DFT results

| crystal | case | theory | remark | specific resistance of one spin channel alone (spin up) [fΩ m²] | specific resistance of one spin channel alone (spin down) [fΩ m²] |
|---|---|---|---|---|---|
| Mn replacing Ni at a (111) twin boundary in NiSi (MnP-type) | boundary loaded with 2.63 solute atoms per nm² | r2SCAN + Landauer transport | this method missed its lab check on pure metals' clean boundaries; what a magnetic solute adds depends strongly on the functional; may not be converged | 3.19 | 4.30 |